Calculated properties

first intermediate in the aqueous cleavage of the Si-O bond of Si(NH2)(OH)2-OSiH3 (a cluster model of silicon oxynitride) by two HF, 3 further explicit waters, etchant at 1 mol/L, its parts already together, associative path; at this point: adduct by ωB97M-V/SMD//B3LYP-D4 => Wiberg bond index of the Si–O bond to the leaving group 0.68, IAO partial charge of the central Si 1.91 e, net atomic charge of the leaving O from IAO population analysis -1.03 e, Si-F Wiberg bond order (new bond) 0.51
transition state 2 of the aqueous-phase Si(OH)3-OSi(OH)3 + HF reaction (Si–O scission, cluster model of SiO2), 4 further explicit waters, etchant at 1 mol/L, associative path; at this point: H transfer by ωB97M-V/SMD//B3LYP-D4 => Wiberg bond index of the Si–O bond to the leaving group 0.40, IAO partial charge of the central Si 1.93 e, net atomic charge of the leaving O from IAO population analysis -0.90 e
second transition state in the aqueous cleavage of the Si-O bond of SiF3-OAl(OH)2(H2O) (a cluster model of a silicate of Al) by HF with H3O⁺, 3 further explicit waters, etchant at 1 mol/L, its parts already together, associative path; at this point: 2 H transfers by ωB97M-V/SMD//B3LYP-D4 => Wiberg bond index of the Si–O bond to the leaving group 0.69, IAO partial charge of the central Si 2.04 e, net atomic charge of the leaving O from IAO population analysis -0.97 e
the third transition state in the aqueous cleavage of the Si-O bond of Si(OH)3-OC(O)CH3 (a cluster model of deposited SiO2) by water (helped by H3PO4), 3 further explicit waters, etchant at 1 mol/L, associative path; at this point: Si-O breaks by ωB97M-V/SMD//B3LYP-D4 => Wiberg bond index of the Si–O bond to the leaving group 0.23, IAO partial charge of the central Si 1.90 e, net atomic charge of the leaving O from IAO population analysis -0.64 e
the first intermediate in the aqueous cleavage of the Si-O bond of Si(OH)2-O in the ring Si(OH)2O(SiH2O)4 (a cluster model of SiO2) by HF with H3PO4, 3 further explicit waters, etchant at 1 mol/L, its parts already together, associative path; at this point: adduct by ωB97M-V/SMD//B3LYP-D4 => Wiberg bond index of the Si–O bond to the leaving group 0.48, IAO partial charge of the central Si 1.92 e, net atomic charge of the leaving O from IAO population analysis -0.98 e, Si-F Wiberg bond order (new bond) 0.51
initial intermediate of aqueous cleavage of the Si-N bond in Si(NH2)3-N(CH3)SiH3, a cluster model for SiCN, by HF together with H3O⁺, 3 further explicit waters, etchant at 1 mol/L, its parts already together, associative path; at this point: adduct by ωB97M-V/SMD//B3LYP-D4 => Si-O Wiberg bond order (new bond) 0.42
first transition state in the aqueous cleavage of the Si-O bond of SiH(GeH3)2-OH (a cluster model of SiGe) by OH⁻, 3 further explicit waters, etchant at 1 mol/L, associative path; at this point: Si-O forms by ωB97M-V/SMD//B3LYP-D4 => Wiberg bond index of the Si–O bond to the leaving group 0.74, IAO partial charge of the central Si 0.79 e, net atomic charge of the leaving O from IAO population analysis -0.90 e, Si-O Wiberg bond order (forming bond) 0.12
first intermediate in the aqueous cleavage of the Si-O bond of Si(OH)2-O in the ring Si(OH)2O(SiH2O)3 (a cluster model of SiO2) by H2PO4⁻, 3 further explicit waters, etchant at 1 mol/L, associative path; at this point: adduct by ωB97M-V/SMD//B3LYP-D4 => Wiberg bond index of the Si–O bond to the leaving group 0.65, IAO partial charge of the central Si 1.86 e, net atomic charge of the leaving O from IAO population analysis -1.01 e
first transition state in the aqueous cleavage of the Si-O bond of Si(CH3)(OH)2-OSiH3 (a cluster model of a low-k organosilicate) by acid hydrolysis with H3O⁺, 6 further explicit waters, etchant at 1 mol/L, associative path; at this point: Si-O forms and H transfer by ωB97M-V/SMD//B3LYP-D4 => Wiberg bond index of the Si–O bond to the leaving group 0.42, IAO partial charge of the central Si 1.78 e, net atomic charge of the leaving O from IAO population analysis -0.88 e, Si-O Wiberg bond order (forming bond) 0.41